| Compound | Space group | System | Method | Remark | Result |
|---|---|---|---|---|---|
| vanadium cobalt nickel silicide (V₂CoNiSi₂) | No. 115 | neutral Co-site vacancy (v_Co), 24-atom simulation cell | optPBE-vdW | doubtful | net spin magnetic moment per cell 0.002 Bohr magnetons |
| magnesium hafnium titanium nitride (Mg₃HfTi₂N₆) | No. 12 | neutral N self-interstitial (Nᵢ), 48-atom simulation cell | DFT-LDA | - | net spin magnetic moment per cell 1 Bohr magnetons; maximum spin magnetic moment on a single atom 0.340 Bohr magnetons |
| Cu₃K₂Se₄O₁₂ | No. 2 | Cl replacing O (Cl_O) (site 5 of 6), substituted fraction x = 1/24 | DFT (r2SCAN) | - | net spin magnetic moment per cell 5 Bohr magnetons; maximum spin magnetic moment on a single atom 0.700 Bohr magnetons |
| Al₇P₄As₃ | No. 1 | neutral P self-interstitial (Pᵢ), 28-atom simulation cell | SCAN+rVV10 | - | net spin magnetic moment per cell 1 Bohr magnetons; maximum spin magnetic moment on a single atom 0.170 Bohr magnetons |